Calculated properties

Within OFR2, an As_{Pd}⁰ center (site 1 of 3) in Ba2Pd4ZnAs3 (P-4m2, tetragonal) (30 atoms/cell) is found to have a density of states within about 0.4 eV of the Fermi level of 0.461 states/eV per atom.
Vanadium on the Ti site in ScTiNi (P-62m, hexagonal) (1 in every 9 substituted) was studied in BEEF-vdW, where its density of states within about 0.4 eV of the Fermi level equals 0.998 states/eV per atom, its spin polarisation near the Fermi level equals 0.70 %, its net spin moment of the cell equals 0.861 μB and its largest spin moment on one atom equals 0.809 μB.
Within PBEsol, a Mn_{Fe} center in FeIr5 (P4/mmm, tetragonal) (1 in every 8 substituted) is found to have a density of states within about 0.4 eV of the Fermi level of 0.988 states/eV per atom, a net spin moment of the cell of 0.042 μB and a largest spin moment on one atom of 2.253 μB.
Within PBEsol, a C_{i}⁰ center in Ca4AuAg2 (R-3m, rhombohedral) (28 atoms/cell) is found to have a density of states within about 0.4 eV of the Fermi level of 0.621 states/eV per atom.
Within r²SCAN+rVV10+SOC, a V_{Pt}⁰ center (8-fold site) in BaPt4Al6 (P-6m2, hexagonal) (33 atoms/cell) is found to have a density of states within about 0.4 eV of the Fermi level of 0.349 states/eV per atom.
A neutral O vacancy (next to 2 Ti) in Ba3Ti2MoO9 (P-3m1) (30-atom cell) was studied in HSEsol+SOC (remark: doubtful: the run may have ended in a false, metastable or unconverged electronic or spin state), where its density of states within about 0.4 eV of the Fermi level equals 0.217 states/eV per atom.
Within LDA, a V_{Mn}⁰ center in MnAu5Zn2 (Pbam, orthorhombic) (32 atoms/cell) is found to have a density of states within about 0.4 eV of the Fermi level of 0.381 states/eV per atom, a spin polarisation near the Fermi level of -17.57 %, a net spin moment of the cell of 11.76 μB and a largest spin moment on one atom of 3.894 μB.
Within HSE12s, TiRh5Zn2 (I4/mmm) is found to have a density of states within about 0.4 eV of the Fermi level of 0.385 states/eV per atom.
Within r²SCAN, a V_{Fe}⁰ center in FeCo3PtNi3 (R-3m, rhombohedral) (32 atoms/cell) is found to have a density of states within about 0.4 eV of the Fermi level of 0.933 states/eV per atom, a spin polarisation near the Fermi level of -70.55 % and a largest spin moment on one atom of 3.085 μB.
NiCuAl2 (Fm-3m, cubic) was studied in rVV10, where its density of states within about 0.4 eV of the Fermi level equals 0.239 states/eV per atom.
Ga substituting for W in hP12-WB2 (P63/mmc) (1 in 16) was studied in r²SCAN+rVV10, where its density of states within about 0.4 eV of the Fermi level equals 0.260 states/eV per atom.
A Sn_{Ge} center (site 2 of 3) in IrGe4 (P3_121, trigonal) (1 in every 24 substituted) was studied in r²SCAN, where its density of states within about 0.4 eV of the Fermi level equals 0.209 states/eV per atom.